Calculated properties

Calculations on Y₄In₂O in No. 11 (+2% biaxial strain in the (001) plane, other dimensions held) with r²SCAN yield a mean distance to the nearest neighbour of 2.491 Å, a shortest distance from Y to its first shell of neighbours of 2.212 Å and a longest distance from Y to its first shell of neighbours of 2.227 Å.